Simulation summary

With SevenNet-0 (machine-learned potential), we obtain for In2GeSiO7 (Cm) (under biaxial strain of -2% in the (001) plane) a cell volume per atom of 13 Å³/atom.
Calculations on PdAu (Pm-3m) (on the lattice of PdCu) with r2SCAN yield an electronic density of states near the Fermi level (within about 0.2 eV) of 0.485 states/eV per atom, a mean carrier speed at the Fermi energy of 6.072 10⁵ m/s, a Voigt–Reuss–Hill shear modulus of 83.59 GPa, a Young's modulus (Voigt–Reuss–Hill average) of 236.5 GPa, a C11 of 478.3 GPa and a C12 of 452.9 GPa.
With LDA, we obtain for MnCoS (manganese cobalt sulfide) (F-43m) (remark: without LO-TO splitting) a highest phonon wavenumber at q = 0 (without LO–TO splitting) of 298 cm^-1.
Calculations on an ultrathin sheet of carbon (strained -2.4% along both in-plane axes) with LDA yield a calculated band gap of 0.0 eV.